## NiAl (Pm-3m), Ru migration by the vacancy mechanism, on Ni's site, paired with a vacancy of Ni
DFT-r2SCAN results
m_Ru at the TS: 0.0 μ_B
saddle-point relaxation volume: 5.1 Å3
shortest Ru–Al separation in the transition-state geometry: 2.34 Å

## substitutional H on an O site in amorphous indium gallium oxide (In/Ga = 1/2), avg. over sites
DD-PBE0 results
remark: a learned potential made the glass; not checked against measurements
min. hopping barrier (single hop), H moving among metals, charge state +1: 1.43 eV
Ea,min of the single hop from H on metal to hydroxyl, q = +1: 1.34 eV

## S/Ir(111) with 1.3 S atoms nm⁻² adsorbed on the originally clean surface, cell area 0.76 nm²
r2SCAN+rVV10 results
remark: from a provisional projection
⟨ICOHP⟩ of the S–Ir bonds of an fcc-site S adatom bonded to 3 Ir: -3.48 eV
avg. S-Ir ICOBI bond order (fcc hollow, added S bonded to 3 Ir): 0.56

## CH2OH(ads) → CH2(ads) + OH(ads) on Ru(10-15)
harmonic transition-state theory on RPBE//rev-vdW-DF2 results
200 °C forward rate constant, log10(k/s⁻¹): 8.9
300 °C forward rate constant, log10(k/s⁻¹): 9.8
400 °C forward rate constant, log10(k/s⁻¹): 10.4
log10 of the reverse rate constant in s⁻¹ at 300 °C, per site at unit coverages: 0.1

## oxidative addition Mo(CO)5(g) + CH3OH(g) → MoH(CH3O)(CO)5(g)
ωB97M-V//ωB97X-D3(BJ) results
remark: this method missed its lab check on transition metals' reaction enthalpies
ΔrH(298 K): 6.5 kJ mol⁻¹
ΔrG(100 °C, 1 bar): 62.3 kJ mol⁻¹
ΔrG(200 °C, 1 bar): 77.5 kJ mol⁻¹
ΔrG(300 °C, 1 bar): 92.6 kJ mol⁻¹
ΔrG(400 °C, 1 bar): 107.4 kJ mol⁻¹

## clean m-HfO2(-111), etch step *Hf + *OH + HF(g) → *Hf-F + H2O(g) (HF turning OH into H2O; once the site has reacted with 1 HF), cell area 1.31 nm²
r2SCAN+rVV10 results
d(Hf–F) of the new bond in the product: 2.13 Å

## β-Si3N4 (P63/m), interstitial Ti, charge 0, spin 1, about Ci symmetry, nucleus: Si with 4 N at 1.72 to 1.75 Å, 2.8 Å from the atom with the most spin, mean of 2 alike
PBEsol on HSE06 geometries results
remark: this charge is never the stable one; the isotropic part lacks core polarization
²⁹Si Fermi contact term: -2.47 MHz
A_dip(²⁹Si) (A∥ = A_iso + 2A_dip): -1.33 MHz

## Nb(110) with a terrace F density of 7.3 per nm², etch step *NbF4 + *F → NbF5(g) (the Nb is an adatom, and takes F from the terrace), cell area 1.23 nm²
transition-state theory on r2SCAN+rVV10 results
remark: not checked against measurements; a higher saddle may lie on the way; the products lie above the transition state
log10 of the rate constant of the barrier-crossing step at 25 °C, with k in s⁻¹: -0.1
log10 of the rate constant of the barrier-crossing step at 250 °C, with k in s⁻¹: 5.4
log10 of the rate constant of the barrier-crossing step at 600 °C, with k in s⁻¹: 8.4

## product complex of the gas-phase ligand exchange Ir(EtCp)(cod) + Al(CH3)3 → Ir(CH3)(cod) + Al(EtCp)(CH3)2, singlet; cod: 1,5-cyclooctadiene
ωB97X-D3(BJ) results
interatomic distance R(Ir-C) for the bond cleaved during the reaction: 2.30 Å
MBO of the Ir–C bond that breaks in the reaction: 0.88
interatomic distance R(Al-C) for the bond cleaved during the reaction: 2.91 Å
MBO of the Al–C bond that breaks in the reaction: 0.07
distance between the Ir and C atoms that become bonded in the reaction: 2.08 Å
Mayer bond order for the iridium–carbon bond established in the course of the reaction: 1.04

## water attack on a Si(OH)F2-CH2SiH3 cluster representing SiC or SiCO with Si–C bond rupture in aqueous medium, model with 3 extra explicit waters, reacting associatively in pure water
ωB97M-V/SMD//B3LYP-D4 results
remark: this method missed its lab check; the change with temperature is unreliable
maximum Gibbs energy rise from the reactants or any minimum to a later transition state at 80 °C: 169.6 kJ mol⁻¹
per-bond log10 TST rate (rate in s⁻¹) in water alone at T = 80 °C: -12.2
maximum Gibbs energy rise from the reactants or any minimum to a later transition state at 160 °C: 183.3 kJ mol⁻¹
per-bond log10 TST rate (rate in s⁻¹) in water alone at T = 160 °C: -9.2

## SiH4 adsorbed on Si-terminated ZrSi2(021) (axes c < a < b)
rev-vdW-DF2 results
remark: this method missed its lab check on binding energies
adsorption free energy in the harmonic approximation at 200 °C and 10 Pa: 0.70 eV
adsorption free energy in the harmonic approximation at 300 °C and 10 Pa: 0.91 eV
adsorption free energy in the harmonic approximation at 400 °C and 10 Pa: 1.11 eV

## gaseous Rh(Me-amd)(CO), name: carbonyl(N,N'-dimethylacetamidinato)rhodium
ωB97M-V//ωB97X-D3(BJ) results
Rh 4d character of the orbital vacated on vertical ionization: 64 %
N 2p character of the orbital vacated on vertical ionization: 25 %
Rh 5s character of the orbital vacated on vertical ionization: 4 %
RMS radius of the vertically ionized orbital: 1.6 Å

## unsupported 6-cation-layer ZrO2 (001) slab cleaved from the monoclinic P21/c phase, surface peroxide formed by adding 1 O to each face of the 27 Å² cell
r2SCAN+rVV10 results
remark: not checked against measurements
mean bond length of peroxide O bound to 2 cations (at the surface): 2.21 Å
mean Bader charge of peroxide O bound to 2 cations (at the surface): -0.68 e

## an isolated pair of neutral Na and Ru atoms, lowest electronic state found, relative to the separate atoms
scalar-relativistic ωB97M-V results
remark: not checked against measurements
interaction energy at a separation of 0.5 Å: 955.1 eV
interaction energy at a separation of 0.6 Å: 525.6 eV
interaction energy at a separation of 0.7 Å: 311.8 eV
interaction energy at a separation of 0.8 Å: 195.5 eV
interaction energy at a separation of 0.9 Å: 126.6 eV
interaction energy at a separation of 1 Å: 82.39 eV

## gaseous PHBr2, name: dibromophosphine
CCSD(T)//ωB97X-D3(BJ) results
remark: not checked against measurements
adiabatic ionization energy (AIE): 9.41 eV
EA_v: 0.06 eV
electron affinity E(optimized neutral) − E(optimized anion): 1.61 eV

## one Mo atom on a free-standing trigonal-prismatic (1H) TaS2 monolayer missing one S atom from its upper face
RPBE on rev-vdW-DF2 geometries results
remark: not checked against measurements; a trap on the path costs more to leave; from below, a trap on the path costs more to leave
top-to-bottom penetration barrier (Eb) from the as-landed adsorbed state: 2.24 eV
bottom-to-top penetration barrier (Eb) from the as-landed adsorbed state: 1.95 eV

## decomposition of surface-bound CH3OH to surface-bound CH2OH and H on Rh(111) with 7.0 coadsorbed Cl atoms per nm², A = 1.01 nm²
r2SCAN+rVV10//rev-vdW-DF2 results
remark: not checked against measurements; the slab's lower magnetic state isn't used
energy of reaction with all species adsorbed separately: 0.47 eV

## Ru80P20 as a non-crystalline solid, static configuration from a melt quench
LDA + Kubo-Greenwood on PBEsol geometries results
remark: the same calculation in r2SCAN missed its lab check on glasses; a learned potential made the glass
resistivity at 0 K: 124 μΩ-cm

## free-standing 2H-MoS2 monolayer with an Fe interstitial inside the layer
rev-vdW-DF2 results
remark: the same atoms are lower as another defect; such values missed their lab check
charge-state transition level (2+/+) referenced to the VBM: -0.48 eV
charge-state transition level (2+/+) under the CBM: 2.21 eV
(+2/+1) transition level referenced to vacuum: -6.64 eV

## a-SiO2 with an OH site density of 4.1 sites/nm², reaction O-H* + HfCl4 → O-HfCl3* + HCl at a full inhibitor layer of dichlorodimethylsilane (bound by SiMe2Cl2 + H* → SiC2H6Cl* + HCl; 2.8 per nm²), less one molecule per cell,, supercell area of 1.45 nm²
HSE06-D3(BJ)//r2SCAN+rVV10 results
remark: not checked against measurements; one patch of a glass that a learned potential made; the slab has a lower form
energy of the transition state with respect to the separated reactants: -0.26 eV
barrier height measured from the adsorbed state: 0.77 eV
TS energy on the inhibited surface relative to that on the uninhibited surface, each at its best site: 0.48 eV
reaction energy with the products still adsorbed, referenced to the separated reactants: -0.43 eV
reaction energy between isolated reactants and isolated products: -0.34 eV

## unimolecular decomposition of MoO2H2(g) to MoO2H(g) and H(g)
B2GP-PLYP-D3(BJ)//ωB97X-D3(BJ) results
remark: not checked against measurements
BDE at 0 K: 3.00 eV

## ordered Hf0.5Zr0.5O2 (Pc, no. 7), N_i center, polar orthorhombic phase, Hf and Zr in alternate (001) planes, charge +2, spin 1/2, about C1 symmetry, nucleus: Hf with 7 O at 2.07 to 2.30 Å, 3.09 Å from the atom with the most spin
DFT-HSE06 results
remark: the isotropic part lacks core polarization
¹⁷⁷Hf Fermi contact hyperfine interaction: 24.2 MHz
axial part (A∥ − A_iso)/2 of the ¹⁷⁷Hf hyperfine tensor: 3.23 MHz

## the reaction Co(PF3)3* → Co(PF3)2* + PF3* on Al/Co-terminated CoAl(110)
harmonic transition-state theory on r2SCAN+rVV10//rev-vdW-DF2 results
remark: the same calculation in rev-vdW-DF2 missed its lab check on barriers; the program warned about an electronic state; the barrier may be far too high, as the path may not begin at the reactant's lowest pose; only an estimate, as no saddle converged; the slab's lower magnetic state isn't used
200 °C forward rate constant, log10(k/s⁻¹): 8.1
300 °C forward rate constant, log10(k/s⁻¹): 8.9
400 °C forward rate constant, log10(k/s⁻¹): 9.4
log10 of the reverse rate constant in s⁻¹ at 300 °C, per site at unit coverages: 3.8

## amorphous In-Ga-Zn-O (In:Ga:Zn = 1:2:1), O atom (bonded to 3 Ga; 2.67 Å from the defect) at an O vacancy holding two H (charge +2; as one H on metal and a hydroxyl; the missing O was bonded to 1 In, 2 Ga and 1 Zn; nearest metals Zn at 1.8 Å, In at 2.0 Å, Ga at 2.4 Å, Ga at 2.8 Å and Ga at 3.2 Å)
LAK on r2SCAN geometries results
remark: such values missed their lab check; a learned potential made the glass; includes a lasting rearrangement of the glass
¹⁷O C_Q: 4.72 MHz

## a Ge dangling bond (backed by two Si and one Ge) near the interface of SiO2 on relaxed Si0.5Ge0.5(001), 0.5 Å into the Si0.5Ge0.5 from interface 2
DFT-HSE06 results
remark: one site in one model; shallow levels aren't counted
thermodynamically stable charge state for EF at the Si0.5Ge0.5 valence band maximum: 0.00 e
most stable defect charge when the Fermi energy is at the bottom of the Si0.5Ge0.5 conduction band: -1 e

## NHN* dissociation into NH* and N* on the N/Ti-terminated TiN(100) surface
RPBE//rev-vdW-DF2 results
remark: a much lower path may exist
reaction barrier measured from the adsorbed reactant: 1.92 eV

## Ti-doped orthorhombic Pbcn Hf0.5Zr0.5O2 with 25% of cation sites doped, cell and ions relaxed to zero stress, single Hf12Zr12Ti8O64 SQS cell
HSE06 on r2SCAN+rVV10 geometries results
remark: not checked against measurements
calculated energy gap (counting any defect levels): 4.90 eV

## Ni3Si (Pm-3m, no. 221), Si on Ni's site paired with one Ni vacancy
DFT-r2SCAN results
remark: not checked against measurements; uses lower magnetic states in which it wasn't relaxed
binding energy (positive if bound) for Ni vacancy and Si on Ni's site: 0.14 eV

## hydroxylated α-Al2O3(0001), with 15.3 bridging OH per nm², after replacing 0.7 OH per nm² by Br, reaction OH(surface) + HBr(g) → Br(surface) + H2O(g), 1.37 nm² cell
RPBE//r2SCAN+rVV10 results
remark: not checked against measurements
coverage-averaged reaction energy, 0 → this coverage: 0.31 eV

## isolated N⁰–Sb⁰ atom pair, pair energy minus the sum of the isolated-atom energies, lowest state found
scalar-relativistic Hartree-Fock results
remark: not checked against measurements
interaction energy at a separation of 1.6 Å: 2.202 eV
interaction energy at a separation of 1.8 Å: 0.134 eV

## gaseous RuOF3
ωB97X-D3(BJ) results
permanent electric dipole moment (μ): 2.50 D

## gas-phase dissociative ionization e⁻ + Si(NH2)(OMe) → Si(OMe)⁺ + NH2 + 2 e⁻
CCSD(T)//ωB97X-D3(BJ) results
remark: not checked against measurements
0 K thermochemical threshold energy: 10.65 eV